DFT results

We ran r²SCAN on the Hf$_{4}$ZrNbSi$_{4}$ (100) surface [P4/m, no. 83] and found that its work function is 3.65 eV.

We ran r²SCAN on Y$_{6}$WO$_{12}$ [R$\bar{3}$, no. 148] and found that its depth of the self-trapped electron's level is 1.84 eV and its electron self-trapping energy is 0.87 eV.

We ran RPA, on RPBE's structures on the CuSn$_{2}$As$_{3}$ (010) surface [Cc, no. 9] (sites: 1) and found that its adsorption energy of CO in the RPA is -0.32 eV.

We ran r²SCAN on Ta$_{3}$W [Immm, no. 71] and found that its volume is 17.4 Å³ per atom.

We ran r²SCAN+DMFT at 600 K with a fixed double counting, paramagnetic on Fe$_{11}$Ir$_{5}$ [P4/mmm, no. 123] (double counting: fixed, kelvin: 600) and found that its paramagnet's gap by DMFT is 0.0 eV, its paramagnet's largest lasting local moment along one axis by DMFT is 2.36 μB and its largest instantaneous local moment along one axis by DMFT is 2.65 μB.

When SnGeO4 [Cmmm] is calculated with HSE, the theoretical band gap is 3.06 eV.

When the (01$\bar{1}$2) surface of hematite (ferric oxide) is calculated with r²SCAN+U, the adsorption energy of CO on a metal or metalloid ion is -0.42 eV.

When CaHg2Se2S [Cmc21] is calculated with r²SCAN+rVV10, the bulk modulus is 46 GPa.

When DyNiGa2 [Cmcm] is calculated with r²SCAN, the volume is 16.9 Å³ per atom.

When ZrSi53 [F-43m] is calculated with HSE, the net magnetic moment is 0.00 μB per atom.

We ran r²SCAN+rVV10 on GaCrTeO$_{6}$ [P4$_{2}$nm, no. 102] and found that its electrons' distance to the next band at their edge is 0.92 eV, its holes' least distance to the next band, among the states near their edge is 0.16 eV, its hole mass in the lightest direction is 3.89 mₑ, its distance from the holes' edge to the other spin's is 0.00 eV and its holes' distance to the next band at their edge is 0.60 eV.

When PbTi3O7 [P21/m] is calculated with derived from a search for surface states (r²SCAN), the share of the crystal's semilocal gap that the face keeps is 100 %.

We ran r²SCAN on the Ni$_{7}$Si$_{16}$As (100) surface [Fm$\bar{3}$m, no. 225] (no spin) and found that its surface energy is 0.96 J/m².

We ran r²SCAN on TbTiP [P4/nmm] and found that its density is 6.92 g/cm³, its energy above competing phases is 15 meV/atom and its states at Fermi level is 0.55 per eV per atom.

We ran RPBE on the Y$_{2}$In (11$\bar{2}$0) surface [P6$_{3}$/mmc, no. 194] (remark: on (11−20), next to Y) and found that its barrier to splitting gaseous CH4 in RPBE is 0.788 eV, its transition-state energy for splitting CH4 in RPBE is 0.79 eV and its energy of CH4's fragments side by side in RPBE is -0.31 eV.

We ran r²SCAN+rVV10 on Na$_{6}$LiBa$_{2}$ [P$\bar{3}$m1, no. 164] and found that its net magnetic moment is 0.00 μB per atom.